| formula | case | theory | remark | nuclear quadrupole coupling constant C_Q of ⁷¹Ga [MHz] | quadrupolar asymmetry |
|---|---|---|---|---|---|
| amorphous InGaZnO4 of low density (5.53 g/cm³) | Ga atom (bonded to 4 O; 3.94 Å from the defect) at an O vacancy holding one H (charge +1; as H on metal; the missing O was bonded to 2 In and 1 Zn; nearest metals In at 2.1 Å, In at 2.1 Å, Zn at 2.7 Å, Zn at 3.6 Å and Zn at 3.6 Å) | DFT (r2SCAN) | such values missed their lab check; a learned potential made the glass | -24.0 | 0.50 |